DFT results

Calculations on Al$_2$AgPd (#123) with r²SCAN yield a first-neighbor distance r(Ag–Al) of 2.69 Å and a first-neighbor distance r(Pd–Al) of 2.69 Å.
With r²SCAN, we obtain for GaInPt$_5$ (#123) a first-neighbor distance r(Pt–Ga) of 2.53 Å and a first-neighbor distance r(Pt–In) of 2.82 Å.
With r²SCAN, we obtain for C15 Fe$_2$Ti a d$_{NN}$(Fe–Fe) of 2.41 Å and a first-neighbor distance r(Ti–Fe) of 2.83 Å.
With r²SCAN+rVV10, we obtain for (N2)(AsF5) (P1) a d$_{NN}$(N–N) of 1.09 Å and a first-neighbor distance r(As–F) of 1.68 Å.